Simulation summary

Task: estimate the r2SCAN+rVV10 result for Ge2WO7 [Immm].
Answer: volume 12 Å³ per atom

Q: What does r2SCAN give for monoclinic SrTaCu2As3 [C2/m]?
A: The volume is 23 Å³ per atom.